Calculated properties

| Crystal | Space group | Theory | Remark | Result |
|---|---|---|---|---|
| RbInAsH | P3m1 | PET-OMat-S (machine-learned potential) | - | Voigt–Reuss–Hill shear modulus 16.55 GPa; Young's modulus (Voigt–Reuss–Hill average) 40.86 GPa; c11 63.50 GPa; c12 19.87 GPa; c13 12.35 GPa; c33 30.99 GPa |
| hexagonal CaYS2 | P63/mmc | PET-OMAD-S (machine-learned potential) | - | Voigt–Reuss–Hill shear modulus 37.63 GPa; Young's modulus (Voigt–Reuss–Hill average) 96.64 GPa; c11 112.9 GPa; c12 48.82 GPa; c13 56.00 GPa; c33 125.7 GPa |
| MgBePH | P3m1 | MACE-MPA-0 (machine-learned potential) | - | Voigt–Reuss–Hill shear modulus 29.96 GPa; Young's modulus (Voigt–Reuss–Hill average) 77.21 GPa; c11 154.9 GPa; c12 60.72 GPa; c13 30.29 GPa; c33 63.27 GPa |
| tetragonal ZnLa2N2 | I4/mmm | PET-MAD-S 1.6 (machine-learned potential) | - | Voigt–Reuss–Hill shear modulus 73.58 GPa; Young's modulus (Voigt–Reuss–Hill average) 179.8 GPa; c11 175.2 GPa; c12 83.19 GPa; c13 60.46 GPa; c33 211.3 GPa |
| Cd3Hg3S2Se4 | P3m1 | Stillinger-Weber (force field) | - | Voigt–Reuss–Hill shear modulus 26.72 GPa; Young's modulus (Voigt–Reuss–Hill average) 69.21 GPa; c11 94.30 GPa; c12 39.27 GPa; c13 35.51 GPa; c33 98.17 GPa |
| monoclinic LuO2 | C2/m | r²SCAN | - | Voigt–Reuss–Hill shear modulus 76.16 GPa; Young's modulus (Voigt–Reuss–Hill average) 199.4 GPa; Poisson's ratio from the Hill-averaged bulk and shear moduli 0.309; isotropic aggregate VP 5.421 km/s; transverse sound velocity vt of the polycrystalline aggregate 2.849 km/s |
| Pb4S3Se | Pmmm | PET-OMat-S (machine-learned potential) | - | Voigt–Reuss–Hill shear modulus 25.08 GPa; Young's modulus (Voigt–Reuss–Hill average) 64.36 GPa; Poisson's ratio from the Hill-averaged bulk and shear moduli 0.283; isotropic aggregate VP 3.327 km/s; transverse sound velocity vt of the polycrystalline aggregate 1.830 km/s; Debye temperature derived from elastic moduli 200.4 K |
| monoclinic SnPtO4 | P2/m | PET-OMAD-S (machine-learned potential) | - | Voigt–Reuss–Hill shear modulus 86.44 GPa; Young's modulus (Voigt–Reuss–Hill average) 227.4 GPa; Poisson's ratio from the Hill-averaged bulk and shear moduli 0.316; isotropic aggregate VP 5.935 km/s; transverse sound velocity vt of the polycrystalline aggregate 3.081 km/s; Debye temperature derived from elastic moduli 455.1 K |
| monoclinic ordered Cs0.5Rb0.5TlHgS2 | P2 | PET-OMAD-S (machine-learned potential) | - | Voigt–Reuss–Hill shear modulus 4.80 GPa; Young's modulus (Voigt–Reuss–Hill average) 12.53 GPa; highest phonon frequency at q = 0 for the cell used in the calculation 355.8 cm-1; Poisson's ratio from the Hill-averaged bulk and shear moduli 0.305; isotropic aggregate VP 1.730 km/s; transverse sound velocity vt of the polycrystalline aggregate 0.917 km/s |
| Gd3Na2InS6 | C2/m | SevenNet-0 (machine-learned potential) | - | Voigt–Reuss–Hill shear modulus 22.61 GPa; Young's modulus (Voigt–Reuss–Hill average) 57.74 GPa; Poisson's ratio from the Hill-averaged bulk and shear moduli 0.277; isotropic aggregate VP 3.973 km/s; transverse sound velocity vt of the polycrystalline aggregate 2.208 km/s; Debye temperature derived from elastic moduli 251.7 K |
| tetragonal Ti3Co2Cu | P4/mmm | EAM (force field) | - | Voigt–Reuss–Hill shear modulus 31.63 GPa; Young's modulus (Voigt–Reuss–Hill average) 87.42 GPa; c11 130.8 GPa; c12 118.6 GPa; c13 120.9 GPa; c33 126.4 GPa |
| monoclinic AuBO2 | Cc | MACE-MPA-0 (machine-learned potential) | - | Voigt–Reuss–Hill shear modulus 16.15 GPa; Young's modulus (Voigt–Reuss–Hill average) 42.74 GPa; Poisson's ratio from the Hill-averaged bulk and shear moduli 0.323; isotropic aggregate VP 3.153 km/s; transverse sound velocity vt of the polycrystalline aggregate 1.613 km/s; Debye temperature derived from elastic moduli 213.3 K |
| cubic Sr2HfAlO6 | Fm-3m | MACE-MPA-0 (machine-learned potential) | - | Voigt–Reuss–Hill shear modulus 69.52 GPa; Young's modulus (Voigt–Reuss–Hill average) 180.5 GPa; c11 254.9 GPa; c12 96.16 GPa; c44 63.63 GPa; Poisson's ratio from the Hill-averaged bulk and shear moduli 0.298 |
| tetragonal Zr6IrPd | I4/mmm | PET-OMat-S (machine-learned potential) | - | Voigt–Reuss–Hill shear modulus 45.11 GPa; Young's modulus (Voigt–Reuss–Hill average) 119.7 GPa; c11 176.6 GPa; c12 89.66 GPa; c13 90.43 GPa; c33 145.5 GPa |
| tetragonal SrGa6 | P4/mmm | PET-MAD-S 1.6 (machine-learned potential) | - | Voigt–Reuss–Hill shear modulus 27.73 GPa; Young's modulus (Voigt–Reuss–Hill average) 70.95 GPa; c11 90.17 GPa; c12 22.90 GPa; c13 30.89 GPa; c33 147.2 GPa |
| orthorhombic I4Br3F | Imm2 | HSE06+D3(BJ) | - | Voigt–Reuss–Hill shear modulus 5.77 GPa; Young's modulus (Voigt–Reuss–Hill average) 14.69 GPa; highest phonon frequency at q = 0 for the cell used in the calculation 299.1 cm-1; ΔE_mix vs. Cmcm IBr and Cmcm IF 0.899 meV atom⁻¹; Poisson's ratio from the Hill-averaged bulk and shear moduli 0.272 |
| monoclinic Y3LuB4 | Cm | PET-OMAD-S (machine-learned potential) | - | Voigt–Reuss–Hill shear modulus 51.95 GPa; Young's modulus (Voigt–Reuss–Hill average) 126.2 GPa; highest phonon frequency at q = 0 for the cell used in the calculation 914.1 cm-1; ΔE_mix vs. Cmcm YB and Cmcm LuB 26.16 meV atom⁻¹; Poisson's ratio from the Hill-averaged bulk and shear moduli 0.215; isotropic aggregate VP 4.945 km/s |
| monoclinic Ca6Se4S | C2 | GGA-PBEsol | - | Voigt–Reuss–Hill shear modulus 30.64 GPa; Young's modulus (Voigt–Reuss–Hill average) 75.10 GPa; highest phonon frequency at q = 0 for the cell used in the calculation 247.1 cm-1; ΔE_mix vs. C2/m Ca6S5 and C2/m Ca6Se5 4.462 meV atom⁻¹; Poisson's ratio from the Hill-averaged bulk and shear moduli 0.226; isotropic aggregate VP 5.082 km/s |
| LuHfNbO6 | P-31c | SevenNet-0 (machine-learned potential) | - | Voigt–Reuss–Hill shear modulus 67.00 GPa; Young's modulus (Voigt–Reuss–Hill average) 174.6 GPa; c11 276.9 GPa; c12 136.0 GPa; c13 104.9 GPa; c33 157.3 GPa |
| trigonal Mg4CdZnO6 | P-3m1 | PET-OMat-S (machine-learned potential) | - | Voigt–Reuss–Hill shear modulus 74.04 GPa; Young's modulus (Voigt–Reuss–Hill average) 189.6 GPa; c11 261.1 GPa; c12 91.19 GPa; c13 75.14 GPa; c33 291.1 GPa |
| tetragonal MnSiAl | P42/mmc | r²SCAN | doubtful | Voigt–Reuss–Hill shear modulus 82.35 GPa; Young's modulus (Voigt–Reuss–Hill average) 200.0 GPa; c11 263.9 GPa; c12 -15.36 GPa; c13 55.19 GPa; c33 373.3 GPa |
| rhombohedral NaLaSn2O6 | R3 | SevenNet-l3i5 (machine-learned potential) | doubtful: the cell is unstable against strain in DFT | Voigt–Reuss–Hill shear modulus 54.44 GPa; Young's modulus (Voigt–Reuss–Hill average) 142.4 GPa; c11 241.9 GPa; c12 111.4 GPa; c13 73.03 GPa; c33 155.8 GPa |
| tetragonal WAgGa | P4/nmm | PET-MAD-S 1.6 (machine-learned potential) | - | Voigt–Reuss–Hill shear modulus 54.06 GPa; Young's modulus (Voigt–Reuss–Hill average) 142.8 GPa; c11 205.9 GPa; c12 122.3 GPa; c13 106.6 GPa; c33 142.1 GPa |
| tetragonal ordered Cd0.5Zn0.5SnAs2 | I-4 | GGA-PBEsol | - | Voigt–Reuss–Hill shear modulus 27.59 GPa; Young's modulus (Voigt–Reuss–Hill average) 71.40 GPa; c11 81.12 GPa; c12 45.88 GPa; c13 45.83 GPa; c33 82.63 GPa |